Simulation summary

compound, case, method, remark, result
4H-SiC, "substitutional Cr on the Si site (Cr_{Si}), in its lowest form at each charge", HSE06 hybrid DFT, not checked against measurements, change in formation energy at a hydrostatic volume change of -1.5% (charge 0) 64 meV; change in formation energy at a hydrostatic volume change of +1.5% (charge 0) -63 meV; change in formation energy at -2% biaxial strain in the (001) plane (charge 0) 161 meV; change in formation energy at +2% biaxial strain in the (001) plane (charge 0) -186 meV; change in formation energy at -1% strain under uniaxial stress along [100] in the most favourable orientation (charge 0) 32 meV; change in formation energy at +1% strain under uniaxial stress along [100] in the most favourable orientation (charge 0) -37 meV
"Si2H6* -> SiH3SiH2* + H* on IrSi(011) with Si termination, in the b < a < c setting", -, harmonic transition-state theory on RPBE//rev-vdW-DF2, "it probably has a faster way to split; the reactant is unbound in this method, so this means little", log10 of the forward rate constant in s⁻¹ (200 °C) 8.1; log10 of the forward rate constant in s⁻¹ (300 °C) 8.8; log10 of the forward rate constant in s⁻¹ (400 °C) 9.2
fluorinated (-111) surface of monoclinic ZrO2 with 18.0 F atoms per nm², "etch step *ZrF5 + *O + HF(g) + H2O(g) → *ZrF5-F + *O-H + H2O(g) (HF splitting its H-F bond over ZrF5 and O, with H2O as the proton's relay), 1.33 nm² cell", HSE06-D3(BJ)//r2SCAN+rVV10, "not checked against measurements; the surface is metastable, as it has a lower form", co-adsorption energy of both molecules before reaction (negative if bound) -1.73 eV
dissociation of C2H3F into C2H3 and F in the gas phase, parent molecule: fluoroethylene, r2SCAN-D4//ωB97X-D3(BJ), not checked against measurements, bond dissociation energy at 0 K 5.18 eV